Pr$_{3}$Ni$_{4}$Pb$_{4}$ (space group #71) by DFT-PBE → energy of formation -0.26 eV per atom
BeHg$_{2}$ (space group #38) by PET-MAD-S 1.6 (machine-learned potential) → energy of formation 0.33 eV per atom
NbZr$_{2}$TiO$_{8}$ (space group #21) by DFT-PBE (remark: doubtful: it includes the strain energy of another functional's geometry) → energy of formation -3.10 eV per atom
IrCoNi$_{2}$Al$_{4}$ (space group #47) by DFT-PBE (remark: doubtful: it includes the strain energy of another functional's geometry) → energy of formation -0.66 eV per atom
K$_{2}$CrAuF$_{8}$ (space group #71) by PBE+U → energy of formation -2.44 eV per atom
CdInGaSe$_{4}$ (space group #16) by PBEsol+D3(BJ) → energy of formation -0.51 eV per atom
HfZrTi$_{2}$O$_{8}$ (space group #119) by DFT-PBEsol → energy of formation -3.24 eV per atom
Ca$_{3}$TiO$_{5}$ (space group #140) by DFT-PBEsol → energy of formation -2.99 eV per atom
Ta$_{2}$Zr$_{3}$CN$_{4}$ (space group #139) by DFT-PBE (remark: doubtful: it includes the strain energy of another functional's geometry) → energy of formation -1.23 eV per atom
InAlO$_{3}$ (space group #161) by r2SCAN+D4 (remark: doubtful: it includes the strain energy of another functional's geometry) → energy of formation -2.61 eV per atom
LaB$_{6}$ (space group #221) by DFT-PBEsol → energy of formation -0.56 eV per atom [experiment: formation enthalpy -400.4 kJ/mol (298 K, solution calorimetry in Pt)]
Cs$_{2}$Cu$_{2}$Br$_{3}$Cl$_{3}$ (space group #42) by PET-OMAD-S (machine-learned potential) → energy of formation -1.14 eV per atom
VFe3N (space group Pm-3m) by optB88-vdW (remark: doubtful: it includes the strain energy of another functional's geometry) → energy of formation -0.21 eV per atom
PbGeSi (space group #74) by PET-OMat-S (machine-learned potential) → energy of formation 0.25 eV per atom
ordered Si$_{0.5}$Ge$_{0.25}$Sn$_{0.25}$ (space group #156) by rVV10 → energy of formation 0.15 eV per atom
Mg$_{3}$P$_{2}$ (space group #164) by DFT-PBEsol → energy of formation -0.65 eV per atom [experiment: Mg3P2 (Ia-3): formation enthalpy -464.6 kJ/mol, or -0.9631 eV/atom (298 K, relative to white phosphorus)]
TiNbRu$_{4}$IrAl$_{3}$ (space group #38) by DFT-PBEsol → energy of formation -0.69 eV per atom
CsRbPdHgI$_{6}$ (space group #129) by r2SCAN+D3(BJ)-ATM (remark: doubtful: it includes the strain energy of another functional's geometry) → energy of formation -1.10 eV per atom
K$_{2}$PtC$_{2}$ (space group #164) by DFT-PBE → energy of formation -0.16 eV per atom
Mn3Rh3Sn2 (space group P4mm) by PET-OMat-S (machine-learned potential) → energy of formation -0.14 eV per atom
Ga$_{3}$As$_{2}$Sb (space group #156) by PBE+D3 (remark: doubtful: it includes the strain energy of another functional's geometry) → energy of formation -0.26 eV per atom
In$_{3}$PAs$_{2}$ (space group #156) by DFT-PBEsol → energy of formation -0.20 eV per atom
HfZrGe$_{2}$O$_{8}$ (space group #119) by DFT-PBE → energy of formation -2.54 eV per atom
K2MgF4 (space group I4/mmm) by DFT (LDA) (remark: doubtful: it includes the strain energy of another functional's geometry) → energy of formation -3.36 eV per atom
HfSn3O8 (space group P2/m) by DFT-PBE (remark: doubtful: it includes the strain energy of another functional's geometry) → energy of formation -1.95 eV per atom
t-ZrO$_{2}$ by revPBE → energy of formation -3.24 eV per atom [experiment: ZrO2 (phase not stated): formation enthalpy -1098.2 kJ/mol]
Sr$_{2}$TiNbO$_{6}$ (space group #123) by DFT (LDA) (remark: doubtful: it includes the strain energy of another functional's geometry) → energy of formation -3.42 eV per atom
Ni$_{2}$MnTl (space group #225) by WC → energy of formation 0.20 eV per atom
AuPdSn$_{2}$ (space group #164) by PET-OMat-S (machine-learned potential) → energy of formation -0.36 eV per atom
TiTaAgCu2 (space group I4mm) by DFT (LDA) (remark: doubtful: it includes the strain energy of another functional's geometry) → energy of formation 0.09 eV per atom
ordered Mg$_{0.25}$Zn$_{0.75}$O (space group #6) by DFT-PBE → energy of formation -1.72 eV per atom
Co2Si (space group P63/mmc) by DFT (r2SCAN) (remark: doubtful: it includes the strain energy of another functional's geometry) → energy of formation -0.22 eV per atom [experiment: Co2Si (Pnma): formation enthalpy -27.6 kcal/mol (298 K, listed as formation energy)]